First-principles data

BeCuPdMg (space group #129) by GGA-PBEsol => density 6.63 g/cm³, states at Fermi level 0.35 per eV per atom
RhH (space group #216) by r²SCAN => density 9.84 g/cm³, cohesive energy 3.82 eV/atom, states at Fermi level 0.565 per eV per atom
TlPbI3 (space group Cmcm) by rev-vdW-DF2 => calculated least direct gap 2.02 eV [measured: band gap 2.3 eV]
SnGa2SrO6 (space group #12) by a calculation of effective masses (r2SCAN on HSE06's structure, without spin-orbit coupling) => mean hole mass 4.61 mₑ, density-of-states mass of the electrons 0.37 mₑ, electron mass in the lightest direction 0.33 mₑ, electron mass in the heaviest direction 0.46 mₑ, electrons' distance to the next band at their edge 3.40 eV, density-of-states mass of the holes 13.44 mₑ
Cs2N3OH (space group #62) by r²SCAN => density 3.74 g/cm³, energy above competing phases 27 meV/atom, cohesive energy 3.67 eV/atom
GeBrF3 (space group #107) by rev-vdW-DF2 => volume 18 Å³ per atom
CdSr2P2 (space group #59) by r²SCAN => mean electron effective mass 0.31 electron masses
V2GaN (space group P63/mmc) by r²SCAN => volume 12 Å³ per atom